First-principles data

Task: estimate the VASP (HSE06 single points, Freysoldt) result for three-coordinated O vacancy next to the La dopant in HfO2 (Δμ(O) = −4.5 eV).
Answer: relaxation energy of the first added electron 1.05 eV, vertical trap depth of the first electron 3.02 eV and Eb 1.15 eV